First-principles data

clean (110) surface of NiAl, surface Ni atom (bonded to 6 Al and 4 Ni, and to C of the adsorbate; 0.1 Å below the adsorbate-free surface's top heavy atom) beside reacted acetic acid (split into C2H3O (on Al and Ni) and OH (on Al and Ni)), surface coverage 1.08 nm⁻²
functional: r2SCAN ΔSCF on r2SCAN+rVV10 geometries
remark: its lab check passed, but had no case like this; other products may be lower
Ni 2p3/2 binding energy (referenced to the Fermi level, calibrated to one measured line): 853.50 eV
nickel 2p3/2 core-electron binding energy shift (ΔCEBE) from the same level in the substrate: 0.63 eV
initial-state Ni 2p3/2 chemical shift referenced to the substrate signal: 0.68 eV
relaxation contribution to the Ni 2p3/2 chemical shift with respect to the substrate peak: -0.05 eV

ScZn2 (P63/mmc)
functional: rev-vdW-DF2
minimum Sc-Sc distance: 3.163 angstrom
minimum Sc-Zn distance: 3.003 angstrom
minimum Zn-Zn distance: 2.550 angstrom

a shorted capacitor of tetragonal (P4mm) BaTiO3 (001) between Ru-ended RuAl(001) electrodes, 17 cation planes thick, ending in TiO2, CsCl-type RuAl strained to fit the film, abrupt single-domain model, planes counted from the interface that the polarization points away from
functional: r2SCAN+rVV10
remark: not checked against measurements; the electrode is strained by up to 5.9%
N(E_F) in cation plane 1: 0.22 per eV per cation
N(E_F) in cation plane 2: 0.010 per eV per cation
N(E_F) in cation plane 3: 0.010 per eV per cation
N(E_F) in cation plane 4: 0.00019 per eV per cation
N(E_F) in cation plane 5: 0.00073 per eV per cation
N(E_F) in cation plane 6: 1e-05 per eV per cation

NH₂-functionalized (101) face of α-cristobalite SiO₂ (4.9 groups/nm²), band of the symmetric N-H stretch of hydrogen-bonded NH2 bonded to Si (one mode per cell) at the reacting site after the step N-H* + Hf(NEtMe)4 → N-Hf(NEtMe)3* + HNEtMe, simulation cell of 1.6 nm²
functional: r2SCAN+rVV10
remark: such values missed their lab check in r2SCAN+rVV10; one of several forms of this termination; the product may have lower forms; rough for a hydrogen-bonded group
anharmonic wavenumber ν̃_anh (Morse approximation): 3230 1/cm

gas-phase ion-pair formation e⁻ + i-C4H10 → tBu⁺ + H⁻ + e⁻, parent molecule: isobutane
functional: CCSD(T)//ωB97X-D3(BJ)
remark: not checked against measurements
thermochemical threshold at 0 K: 10.18 eV

monoclinic HfO₂, V_Hf, charge state -4
functional: r2SCAN
remark: such values missed their lab check
O 1s initial-state CLS (binding-energy scale, perfect-crystal reference) of one atom at a distance of 3.6 Å from the defect centre: -0.81 eV
O 1s initial-state CLS (binding-energy scale, perfect-crystal reference) of one atom at a distance of 3.7 Å from the defect centre: -0.77 eV

Al(CH₃)Cl₂/Rh(111)
functional: detailed balance with unit sticking on r2SCAN+rVV10//rev-vdW-DF2
remark: the same calculation in rev-vdW-DF2 missed its lab check on binding energies; the slab's lower magnetic state isn't used
log₁₀ of the desorption rate coefficient in s⁻¹ at 200 °C: -8.2
log₁₀ of the desorption rate coefficient in s⁻¹ at 300 °C: -3.9
log₁₀ of the desorption rate coefficient in s⁻¹ at 400 °C: -0.8

amorphous InGaZnO4 of low density (5.24 g/cm³), Ga atom (neighbours O at 1.83, 1.84 and 1.95 Å; H at 1.59 Å; nearest metal Ga at 3.04 Å; 1.59 Å from the defect) at an O vacancy holding two H (charge +2; as one H on metal and a hydroxyl; the missing O was bonded to 2 Ga and 1 Zn; nearest metals Ga at 1.8 Å, Zn at 2.0 Å, Ga at 2.7 Å, Zn at 3.1 Å and Zn at 3.6 Å)
functional: HSE06 ΔSCF on r2SCAN geometries
remark: not checked against measurements; a learned potential made the glass; without the cell's charged background, about 0.2 eV higher per unit of positive charge
ΔE_B(Ga 2p) with respect to the pristine-film Ga average: 0.34 eV

Ru(CO)₅ adsorbed on the (100) facet of RuAl with Al as the terminating layer
functional: detailed balance with unit sticking on r2SCAN+rVV10//rev-vdW-DF2
remark: the same calculation in rev-vdW-DF2 missed its lab check on binding energies
log₁₀ of the desorption rate coefficient in s⁻¹ at 200 °C: -4.6
log₁₀ of the desorption rate coefficient in s⁻¹ at 300 °C: -0.4
log₁₀ of the desorption rate coefficient in s⁻¹ at 400 °C: 2.6

clean (100) surface of silicon with p(2×2) ordering of buckled dimers, C atom (bonded to 3 H and Si; one of 3 alike) of intact adsorbed SiMe3(OMe), surface coverage 0.85 nm⁻²
functional: PBEsol ΔSCF on r2SCAN+rVV10 geometries
remark: its lab check passed, but had no case like this; at best metastable, as a reacted form is lower
C 1s BE (vs. E_vac of the adsorbate-free surface, one-point calibration to experiment): 289.62 eV

amorphous In-Ga-O with In:Ga = 1:5, Ga atom (neighbours O at 1.81, 1.85, 1.85 and 1.87 Å; nearest metal Ga at 3.03 Å; 4.96 Å from the defect) at an O vacancy holding one H (charge 0; as H on metal; the missing O was bonded to 1 In and 3 Ga; nearest metals Ga at 1.9 Å, Ga at 2.1 Å, In at 2.3 Å, Ga at 2.3 Å and In at 3.5 Å)
functional: LAK on r2SCAN geometries
remark: a learned potential made the glass; it may ionize in a larger cell; this form is never the stable one in HSE06
s-orbital spin population in the atom's PAW sphere: 0.006 electrons
p component of the local spin magnetization in the PAW sphere: 0.006 electrons
net spin of d character in the atom's projector augmented-wave sphere: 0.001 electrons

gas-phase dissociative electron attachment e⁻ + TaCl3(OtBu) → TaCl3 + OtBu⁻
functional: PBE0-D3(BJ)//ωB97X-D3(BJ)
remark: not checked against measurements; a ground state's spin is unsure
thermochemical threshold at 0 K: 2.99 eV

CH₂* dissociation to CH* + H* at the (0001) surface of ruthenium
functional: RPBE//rev-vdW-DF2
remark: not checked against measurements
reaction energy E_rxn, non-interacting separate adsorbates: -0.55 eV

isolated system of one neutral boron atom and one neutral nitrogen atom, lowest electronic state found, unrestricted calculation
functional: scalar-relativistic Hartree-Fock
remark: unlike r2SCAN's
twice the total spin projection (2S_z) at 0.15 Å: 2

zinc-blende SiGe (F-43m), K migration by the interstitial mechanism, an ordered alloy, path: the lowest for long-range travel, charge +1
functional: PBEsol
remark: a rival form or path lies close; not checked against measurements
lowest principal value of the migration dipole tensor, P_saddle − ⟨P_ground⟩ with the ground state averaged over its orientations (positive when it dilates the lattice): -10.6 eV
middle eigenvalue of ΔP = P_saddle − ⟨P_ground state⟩, with ⟨ ⟩ the average over orientations (positive for lattice expansion): 7.7 eV
maximum eigenvalue of the elastic dipole difference P_saddle − ⟨P_gs⟩, with ⟨ ⟩ the average over orientations (positive = expansive): 7.7 eV

3C-SiC (F4̄3m, No. 216), Siᵢ, energetically preferred configuration in each charge state
functional: DD-r2SCAN
remark: the spin is unsure; not checked against measurements
lowest eigenvalue of the elastic dipole tensor in charge state +2, with the Fermi level at the VBM (positive for lattice expansion): 11.3 eV
intermediate principal double-force moment of the defect (elastic dipole, positive = expansive), charge +2, Fermi level at the top of the valence band: 11.3 eV
most positive principal value of the elastic dipole tensor for charge state +2, Fermi level pinned at the VBM (positive for an expansive defect): 13.7 eV